Within r2SCAN meta-GGA, the 180° polarization domain wall on (31-40) in wurtzite-structure LiI (an IDB* with a kink every 3½ cells, whose step moves those kinks, at +3% biaxial strain across the polar axis) (remark: not checked against measurements) is found to have a γDW of 18.2 mJ/m², a Peierls barrier of the domain wall per unit area of 10.3 mJ/m² and a polarization change across the domain wall of 39.3 μC/cm².
Within HSE06 on r2SCAN+rVV10 geometries, the 180° domain wall on (10-10) in wurtzite Al0.926Y0.037B0.037N (the zigzag inversion boundary IDB*, one random arrangement of 216 sites) (remark: not checked against measurements) is found to have a γDW of 223 mJ/m² and an average domain wall migration barrier per unit area for a one-step advance of a flat wall of 519 mJ/m².